Formula; Space group; System; Theory; Result
Ag3CuIn4Te8; #81; indium-site zinc (Zn_{In}) (site 2 of 3), 1 in every 8 substituted; HSE06; "computed maximum gap around the Fermi energy 1.027 eV; computed electronic gap between occupied and empty levels 0.000 eV"
PtCu2Al2; #156; neutral aluminum vacancy (V_{Al}) (8-fold site), relative to the pure elements, supercell of 30 atoms; GGA-PBEsol; energy of formation 2.05 eV
Ti5Co3Al2(110) surface; #123; 6.1 Å thick film; GGA-PBEsol; magnetization M 0.00 μB/atom
Zn2HfO4; #12; -; r2SCAN+D3(BJ)-ATM; "computed maximum gap around the Fermi energy 3.337 eV; computed electronic gap between occupied and empty levels 3.337 eV"
Ag3Ga2(10-11) surface; #148; 12.0 Å thick film; LDA; workfunction 4.54 eV
AuGaBrI3; #1; 2D slab, 2-layer stack; HSEsol; computed Eg 2.79 eV
Ti4AuZn; #123; -; N12; density of electronic states g(E) within roughly 0.4 eV on either side of the Fermi level 0.882 states/eV per atom
YCuS2; #19; sulfur-site phosphorus (P_{S}) (site 1 of 2), 1 in every 16 substituted; r²SCAN; substitution energy 2.34 eV